When Ruddlesden-Popper distrontium titanate (100) in I4/mmm (7.7 Å slab) is calculated with MS-B86bl, the electron affinity is 1.42 eV. We ran SevenNet-0 (machine-learned potential) on the neutral Mn vacancy (VMn) in GaIrRuMn in R3m (32-atom supercell, referenced to the pure elements) and found that its defect formation energy is 2.08 eV. When CdBa₂ (110) in I4/mmm (17.8 Å slab) is calculated with r2SCAN+SOC, the surface energy is 0.39 J/m2. We ran DFT (r2SCAN) on a neutral Cu-on-Se antisite (site 2 of 2) in YScCu2O2Se2 in P4mm (32-atom cell, from the pure elements) and found that its defect formation energy is 3.72 eV. We ran DFT-PBEsol on a neutral In-on-Pd antisite in HfPd4In3 in I4/mmm (32-atom cell) and found that its density of states within about 0.4 eV of the Fermi level is 0.349 states/eV per atom. When a vanadium dopant on a Cd site (site 3 of 3) in ordered Mg₀.₁₂₅Cd₀.₈₇₅Te in I4̄2m (1 out of 14) is calculated with DFT (r2SCAN), the substitution energy is 0.88 eV. We ran hybrid DFT (HSE06) on TaFeRa₂O₆ in Fm3̄m (remark: not the ground state) and found that its calculated widest gap near the Fermi level is 2.845 eV, its calculated gap between filled and empty levels is 2.845 eV and its largest spin moment on one atom is 4.234 μB. We ran ωB97X on Ir substituting for I in KIO2F2 in Pca21 (1 in 4) (remark: doubtful: the moment doesn't fit the electron count, so bands are partly filled on this k-mesh) and found that its calculated widest gap near the Fermi level is 0.851 eV, its calculated gap between filled and empty levels is 0.000 eV, its net spin moment of the cell is 1.5 μB and its largest spin moment on one atom is 0.863 μB. We ran MGGAC on a Ru dopant on an In site (RuIn) in In₂Au in Fm3̄m (12.5% Ru substitution) and found that its density of states within about 0.4 eV of the Fermi level is 0.467 states/eV per atom, its spin polarisation near the Fermi level is -15.89 % and its largest spin moment on one atom is 1.978 μB. We ran EAM (force field) on CuAu₂Pd₅ in I4/mmm and found that its elastic constant C44 is 64.11 GPa and its Poisson's ratio (Hill average) is 0.386. When bismuth tetroxide (110) in C2/c (10.7 Å slab) is calculated with r2SCAN+D3(BJ), the work function is 5.39 eV. We ran DFT (r2SCAN) on the (100) surface of Zr2Co2Sn in P4/mbm (3.5 Å film) and found that its work function is 3.41 eV. We ran DFT-PBEsol on ordered Sr₀.₈Ca₀.₂O (001) in I4/m (7.6 Å slab) and found that its electron affinity is 1.14 eV. When NiPt₂Co₃Si₃ (112̄0) in P3m1 (5.7 Å slab) is calculated with DFT-PBEsol, the surface energy is 2.09 J/m2. We ran DFT-PBEsol on In2GaP2Sb in Cm and found that its calculated gap between filled and empty levels is 0.000 eV. When ilmenite-type ZnSnO3 in R-3 is calculated with MACE-MPA-0 (machine-learned potential), the energy of formation is -1.67 eV/atom. As measured, undoped HfSiO4 (amorphous) has a band gap of 6.0 eV. When Ir substituting for Hf in HfSiO4 in I41/amd (1 in 8) is calculated with DD-r2SCANH, the calculated widest gap near the Fermi level is 3.434 eV, the calculated gap between filled and empty levels is 3.434 eV, the net spin moment of the cell is 1 μB and the largest spin moment on one atom is 0.613 μB. We ran HISS on AgPdSrBa in C2 and found that its density of states within about 0.4 eV of the Fermi level is 0.434 states/eV per atom. We ran hybrid DFT (HSE06) on InAuMgCa (110) in Cmc2₁ (8.2 Å slab) (remark: doubtful: it includes the strain energy of another functional's geometry) and found that its surface energy is 0.99 J/m2. When a neutral As vacancy (site 2 of 6) in In2Ga3BAs6 in Pmm2 (24-atom cell, from the pure elements) is calculated with hybrid DFT (HSE06) (remark: doubtful: it includes the strain energy of another functional's geometry), the defect formation energy is 2.60 eV. When a Re dopant on a Pt site (RePt) in In₂Pt₃ in P6₃/mmc (1 out of 24) is calculated with hybrid DFT (HSE06), the density of states within about 0.4 eV of the Fermi level is 0.223 states/eV per atom. When Al₂Cu₃Co₂ (112̄0) in R3m (5.2 Å slab) is calculated with DFT (r2SCAN), the density of states within about 0.2 eV of the Fermi level is 0.531 states/eV per atom and the largest spin moment on one atom is 2.091 μB. We ran TM on In₂NaI₃ (001) in Immm (7.2 Å slab) and found that its electron affinity is 3.47 eV. When ZnSnGe₂O₆ in R3 is calculated with DFT-PBEsol, the density of states within about 0.4 eV of the Fermi level is 0.130 states/eV per atom.